DFT results

* tetragonal Al1 Ga1 Hg1 Se4 [I4̄, tetragonal]: r²SCAN+rVV10 number of electrons in occupied 5d states per Hg atom 10, occupied Hg 5d band centre relative to the VBM -6.23 eV, number of electrons in occupied 4s states per Ga atom 1.0, occupied Ga 4s band centre relative to the VBM -6.99 eV, number of electrons in occupied 4p states per Ga atom 1.7, number of electrons in occupied 3p states per Al atom 1.7